DFT results

HSE06-D3(BJ) on r2SCAN+rVV10 geometries run on one N2 molecule on suspended single-layer hexagonal BN containing a triangular four-atom vacancy, one N and its three neighbours removed, with 6 edge atoms each passivated by a single H (remark: r2SCAN+rVV10 missed its lab check on the few such cases measured; partly strain, at r2SCAN+rVV10's lattice constant) finished: permeation transition-state energy relative to the gas phase = 1.50 eV, E_a for membrane permeation (from the physisorbed state) = 1.66 eV